First-principles data

At the r2SCAN+D4 level, Li3IrAs6 [R-3c] shows a V/N of 19.5 A^3/atom.
According to r2SCAN+rVV10, Na2Sn(OH)6 [R-3] has a net spin moment of 0.00 μB per atom.